First-principles data

Compound & Case & Method & Remark & Co 2p3/2 binding energy shift relative to the substrate peak [eV] \\
\hline
Co(0001) (clean surface) & surface Co atom (bonded to 9 Co, and to 2 C and O of the adsorbate; 0.1 Å above the adsorbate-free surface's top heavy atom) beside intact adsorbed acetylacetone (enol), coverage 1.19 per nm² & PBEsol ΔSCF on r2SCAN+rVV10 geometries & its lab check passed, but had no case like this; about the mean of a spin-split line & -0.15 \\